ordered AlSb0.125As0.875 [F-43m], Ge_Sb, an ordered alloy, with the pure elements as reservoirs by hybrid DFT (HSE06) (remark: not checked against measurements) -> defect formation enthalpy with the Fermi energy at midgap 0.84 eV, thermodynamically stable charge state at EF = E_VBM + Eg/2 -1 e, defect formation energy ΔHD,q (q = 0, EF = EV) 1.33 eV, defect formation energy ΔHD,q (q = -1, EF = EV) 1.67 eV
lone Co adatom on the Cr-alloyed Mo(110) surface, with Cr in 25% of top-layer sites by DFT (PBEsol) (remark: functionals disagree on its spin; the added element's arrangement is assumed) -> minimum adatom–Mo distance at the TS of the lowest-barrier hop 2.26 angstrom, height above the topmost atom of the clean surface at the saddle point of the lowest-barrier hop 1.75 angstrom, Bader charge at the saddle point of the lowest-barrier hop -0.30 e, magnitude of the adatom's Hirshfeld spin moment at the transition state of the lowest-barrier hop 1.13 μ_B